a shorted SrRuO3(001)/PbTiO3(001)/SrRuO3(001) MFM stack (tetragonal P4mm ferroelectric, SrO electrode termination) (17 cation planes thick, ending in TiO2, cubic perovskite SrRuO3 strained to fit the film, abrupt single-domain model, with Zr in place of all the outermost cations at its top interface) was studied in r²SCAN+rVV10 (remark: not checked against measurements; carriers spilled into the film in r2SCAN+rVV10, so barriers and fields reflect a pinned band edge, not the interface), where its top-electrode voltage that equalises the energies of the two polarisation states (to first order) equals -0.33 V.
Within r²SCAN+rVV10, a metal–ferroelectric–metal stack (P4mm PbTiO3 (001) film, TiN (001) electrodes, short-circuited) (16 cation planes thick, ending in TiO2 below and PbO above, rock-salt TiN strained to fit the film, abrupt single-domain model) (remark: not checked against measurements; the electrode is strained by up to 8.1%; carriers spilled into the film in r2SCAN+rVV10, so barriers and fields reflect a pinned band edge, not the interface) is found to have a top-electrode voltage that equalises the energies of the two polarisation states (to first order) of -1.10 V.